Simulation summary

r²SCAN+U run on Mn₃Fe₂W(PO₄)₆ [#1] finished: atomic volume = 12.5 Å^3/atom
r2SCAN run on YbAuSi (ytterbium gold silicide) [#44] finished: bare intraband plasma frequency ħω_p = 3.19 eV, minimum unscreened plasma energy over polarizations = 2.75 eV, lowest volume plasmon energy Ep = 13.87 eV, fraction of incident sunlight absorbed by an opaque specimen = 49 %, visible light transmittance of a 10 nm film = 30 %, energy width ΔE of the hyperbolic window = 0.00 eV